{"formula": "CsB9H14(100) surface", "sg": "P-1, triclinic", "case": "outermost layer H (out of BH), subsurface 2 H (out of B2H5), half a plane of H, half a plane of H, B2H3 (out of B2H5), B, B (out of BH) and BH", "xc": "r2SCAN meta-GGA", "outward relaxation of surface H atoms relative to the slab center [Å]": 0.08}
{"formula": "alpha-HIO3(100) surface", "case": "outermost layer O, subsurface H, I and O", "xc": "r2SCAN+rVV10", "outward relaxation of surface O atoms relative to the slab center [Å]": 0.10}
{"formula": "spinel CoCr2O4(111) surface", "sg": "Fd-3m, cubic", "case": "outermost layer half a plane of Cr, subsurface Co", "xc": "r2SCAN+U", "outward relaxation of surface Cr atoms relative to the slab center [Å]": -0.06}
{"formula": "BiRuSbO6(10-10) surface", "sg": "P-31c, trigonal", "case": "outermost layer Sb (out of RuSb), subsurface half a plane of O, half a plane of O, Ru (out of RuSb) and Bi2O4", "xc": "r2SCAN meta-GGA", "outward relaxation of surface Sb atoms relative to the slab center [Å]": 0.01}
{"formula": "Cu4HfTe4(101) surface", "sg": "I-42m, tetragonal", "case": "outermost layer half a plane of Cu, subsurface Te", "xc": "r2SCAN+rVV10", "outward relaxation of surface Cu atoms relative to the slab center [Å]": -0.38}
{"formula": "wurtzite SiC(10-10) surface", "case": "outermost layer SiC, subsurface SiC", "xc": "r2SCAN meta-GGA", "outward relaxation of surface Si atoms relative to the slab center [Å]": -0.25, "outward relaxation of surface C atoms relative to the slab center [Å]": -0.09}
{"formula": "BaMnP2O7", "sg": "P21/c", "case": "(010) surface, ending in P over O", "xc": "r2SCAN+U", "outward relaxation of surface P atoms relative to the slab center [Å]": -1.01}
{"formula": "Ta3ZnN(130) surface", "sg": "Cmcm, orthorhombic", "case": "outermost layer Zn, subsurface Ta", "xc": "r2SCAN meta-GGA", "outward relaxation of surface Zn atoms relative to the slab center [Å]": 0.22}
{"formula": "SrLaAuTe2S(100) surface", "sg": "Cmcm, orthorhombic", "case": "outermost layer SrLaAuTe2S, subsurface SrLaAuTe2S", "xc": "r2SCAN+rVV10", "outward relaxation of surface Sr atoms relative to the slab center [Å]": -0.24, "outward relaxation of surface S atoms relative to the slab center [Å]": 0.03, "outward relaxation of surface La atoms relative to the slab center [Å]": -0.20, "outward relaxation of surface Te atoms relative to the slab center [Å]": 0.17, "outward relaxation of surface Au atoms relative to the slab center [Å]": -0.52}
{"formula": "YIn(BO3)2(0001) surface", "sg": "R-3, rhombohedral", "case": "outermost layer half a plane of In, subsurface BO3", "xc": "r2SCAN meta-GGA", "outward relaxation of surface In atoms relative to the slab center [Å]": -1.27}
{"formula": "Zr3Zn(211) surface", "sg": "Pm-3n, cubic", "case": "outermost layer Zr, subsurface ZrZn", "xc": "r2SCAN meta-GGA", "outward relaxation of surface Zr atoms relative to the slab center [Å]": -0.21}
{"formula": "TaNb2C3(131) surface", "sg": "C2/m, monoclinic", "case": "outermost layer TaNb2C3, subsurface TaNb2C3", "xc": "r2SCAN meta-GGA", "outward relaxation of surface C atoms relative to the slab center [Å]": 0.05, "outward relaxation of surface Nb atoms relative to the slab center [Å]": -0.13, "outward relaxation of surface Ta atoms relative to the slab center [Å]": -0.14}
{"formula": "CePdIn4", "sg": "Cmcm", "case": "(001) surface, ending in half a plane of In over In and CePdIn", "xc": "r2SCAN meta-GGA", "outward relaxation of surface In atoms relative to the slab center [Å]": -0.36}
{"formula": "ZrCuSiAs-type LaZnAsO(102) surface", "case": "outermost layer ZnO, subsurface As", "xc": "r2SCAN meta-GGA", "outward relaxation of surface O atoms relative to the slab center [Å]": -0.09, "outward relaxation of surface Zn atoms relative to the slab center [Å]": -0.32}
{"formula": "rhombohedral Al4C3(0001) surface", "sg": "R-3m, rhombohedral", "case": "outermost layer Al, subsurface C", "xc": "r2SCAN meta-GGA", "outward relaxation of surface Al atoms relative to the slab center [Å]": -0.09}
{"formula": "Sr6ScRu2O12(001) surface", "sg": "C2/m, monoclinic", "case": "outermost layer O, subsurface 2 O", "xc": "r2SCAN meta-GGA", "outward relaxation of surface O atoms relative to the slab center [Å]": 0.01}
{"formula": "CrH16C8O2Br2", "sg": "P-1", "case": "(011) surface, ending in H over 2 H, C, HC (out of H2C), HC, half a plane of H, C, H, O, H (out of H2C) and Br", "xc": "r2SCAN+rVV10", "outward relaxation of surface H atoms relative to the slab center [Å]": -0.01}
{"formula": "BaCu2Ga", "sg": "R-3m", "case": "(10-14) surface, ending in Cu over BaGa", "xc": "r2SCAN meta-GGA", "outward relaxation of surface Cu atoms relative to the slab center [Å]": -0.39}
{"formula": "PtPb3Bi(210) surface", "sg": "P42/mnm, tetragonal", "case": "outermost layer Pb, subsurface Pb and 2 Pb", "xc": "r2SCAN+rVV10", "outward relaxation of surface Pb atoms relative to the slab center [Å]": 0.34}
{"formula": "La6Ir3Au2(001) surface", "sg": "C2/m, monoclinic", "case": "outermost layer half a plane of Au, subsurface 3 La", "xc": "r2SCAN meta-GGA", "outward relaxation of surface Au atoms relative to the slab center [Å]": -0.04}
{"formula": "CaVO2", "sg": "R-3m", "case": "(01-15) surface, ending in half a plane of O over half a plane of V, half a plane of O and Ca", "xc": "r2SCAN+U", "outward relaxation of surface O atoms relative to the slab center [Å]": -0.25}
{"formula": "Ca2Zn3Si(111) surface", "sg": "Fmmm, orthorhombic", "case": "outermost layer ZnSi, subsurface 2 Ca", "xc": "r2SCAN meta-GGA", "outward relaxation of surface Si atoms relative to the slab center [Å]": -0.14, "outward relaxation of surface Zn atoms relative to the slab center [Å]": -0.29}
{"formula": "BaAgSeF(101) surface", "sg": "P4/nmm, tetragonal", "case": "outermost layer Ba, subsurface AgF", "xc": "r2SCAN meta-GGA", "outward relaxation of surface Ba atoms relative to the slab center [Å]": -0.22}
{"formula": "EuAuSb(0001) surface", "sg": "P63/mmc, hexagonal", "case": "outermost layer half a plane of Eu, subsurface AuSb", "xc": "r2SCAN+rVV10", "outward relaxation of surface Eu atoms relative to the slab center [Å]": -0.38}
{"formula": "Sr2Mn(PO4)(P2O7)", "sg": "P21/c, monoclinic", "case": "(011) surface, outermost layer SrO4, subsurface O", "xc": "r2SCAN+U", "outward relaxation of surface Sr atoms relative to the slab center [Å]": -0.43}
{"formula": "C26H28CdN4O8(-111) surface", "sg": "P-1, triclinic", "case": "outermost layer H, subsurface H (out of C3H), C, HO (out of H2O2N), H (out of CH3), CH2 (out of CH3), H, HO, HON (out of H2O2N), CH, H, CH2, 3 C (out of C3H), N, C3H and 3 C", "xc": "r2SCAN+rVV10", "outward relaxation of surface H atoms relative to the slab center [Å]": -0.41}
{"formula": "PbSnS3(100) surface", "sg": "Pnma, orthorhombic", "case": "outermost layer Pb, subsurface S", "xc": "r2SCAN+rVV10", "outward relaxation of surface Pb atoms relative to the slab center [Å]": -0.24}
{"formula": "hcp Cd(10-11) surface", "case": "outermost layer Cd, subsurface Cd", "xc": "r2SCAN meta-GGA", "outward relaxation of surface Cd atoms relative to the slab center [Å]": -0.57}
{"formula": "K3Zr(SO4)F5·H2O", "sg": "P21/c", "case": "(021) surface, ending in H (out of K2FH) over O (out of OF), K, H, F (out of OF), OF, KOF, OF, K2F (out of K2FH) and S", "xc": "r2SCAN meta-GGA", "outward relaxation of surface H atoms relative to the slab center [Å]": -0.64}
{"formula": "NaCrSi2O6 pyroxene(11-1) surface", "case": "outermost layer NaO, subsurface SiO", "xc": "r2SCAN+U", "outward relaxation of surface O atoms relative to the slab center [Å]": -0.04, "outward relaxation of surface Na atoms relative to the slab center [Å]": 0.15}
{"formula": "Li2RhAl(100) surface", "sg": "F-43m, cubic", "case": "outermost layer half a plane of LiAl, subsurface LiRh", "xc": "r2SCAN meta-GGA", "outward relaxation of surface Al atoms relative to the slab center [Å]": -0.35, "outward relaxation of surface Li atoms relative to the slab center [Å]": 0.20}
{"formula": "VTe(001) surface", "sg": "P4/nmm, tetragonal", "case": "outermost layer Te, subsurface 2 V", "xc": "r2SCAN+rVV10", "outward relaxation of surface Te atoms relative to the slab center [Å]": 0.00}